DFT results

compound  symmetry  method  volume per atom [Å3/atom]
Ru2GeGa  P4/mmm  r2SCAN+rVV10  13.4